rhombohedral Ge3 O12 Pb3 W1 (R3), -1% biaxial strain in the (0001) plane | PBE0@PBE | calculated bandgap energy 5.58 eV
α-Ga2O3 (R-3c) | GGA-PBEsol | calculated bandgap energy 2.20 eV; vs experimental value: band gap 5.1 eV (α, corundum)
trigonal Bi1 Cu1 Pd1 Sn1 (P3m1), on the lattice of AuCuSnBi | WC | calculated bandgap energy 0.00 eV
Na2HI (P4/mmm), at 1 GPa | PBE0@PBE | calculated bandgap energy 2.57 eV
tetragonal ordered Mo0.5W0.5O3 (P4mm), -1.2% biaxial strain in the (110) plane | WC (remark: doubtful: the cells may differ in a second way, such as a distortion that only some of them made, so their differences needn't come from the stated change) | calculated bandgap energy 0.25 eV
Mn2FeCo (Pmm2) | r²SCAN (remark: doubtful) | calculated bandgap energy 0.00 eV
orthorhombic ordered Sn0.5Ge0.5O2 (Pmn2_1), -2.4% biaxial strain in the (001) plane | GW (G0W0@PBEsol) | calculated bandgap energy 2.56 eV
monoclinic Cu1 I1 Te2 (P2_1/c) | HSEsol | calculated bandgap energy 1.42 eV; vs experimental value: optical gap 1.2 eV (single crystal, 298 K, spectral reflectance)
tetragonal C1 Ge2 Sn1 Ta2 (I-4m2) | LAK | calculated bandgap energy 0.00 eV
B2NP (Cm), -0.75% biaxial strain in the (001) plane | HSE06@PBE | calculated bandgap energy 1.52 eV
orthorhombic Al2 O6 Pb1 Ti1 (Imm2), on the lattice of PbAl2HfO6 | LAK | calculated bandgap energy 1.70 eV
tetragonal Co3 Fe4 Ni1 (I4/mmm), +2.4% biaxial strain in the (100) plane | rVV10 | calculated bandgap energy 0.00 eV
tetragonal lutetium(III) oxide (Lu2O3) (P-4m2) | HSE | calculated bandgap energy 2.64 eV; vs experimental value: Lu2O3 (cubic, Ia-3): band gap 5.8 eV
cubic Cr1 O3 Pb1 (Pm-3m) | HSE (remark: not the ground state) | calculated bandgap energy 0.00 eV
Sn2SSe3 (P3m1), -0.75% biaxial strain in the (0001) plane | PBE+D3(BJ) | calculated bandgap energy 0.55 eV
rhombohedral ordered Hf0.5Zr0.5O2 (R-3m) | WC | calculated bandgap energy 3.43 eV